We ran HSE06 hybrid DFT on an oxygen divacancy (V_O–V_O) in beta-gallium oxide (charge +1, spin 1/2, on the O site with 3 Ga at a mean 1.91 Å and the O site with 3 Ga at a mean 1.87 Å, about C1 symmetry, nucleus: Ga with 2 O at 1.90 to 1.92 Å and 1 Ga at 2.56 Å, with the most spin) (remark: this charge is never the stable one; the sign means little, as η is near 1) and found that its nuclear quadrupole coupling constant (NQCC) of gallium-69 is 42.8 MHz and its η_EFG is 0.91.
We ran DD-PBE0 on HSE06 geometries on the tin-iron pair (Sn_Ga–Fe_Ga) in gallium nitride (charge 0, spin 2, about Cs symmetry, nucleus: Ga with 4 N at 1.91 to 1.98 Å, 3.27 Å from the atom with the most spin, mean of 2 alike) and found that its nuclear quadrupole coupling constant (NQCC) of gallium-69 is 18.0 MHz and its Voronoi spin population of the atom is 0.006 electrons.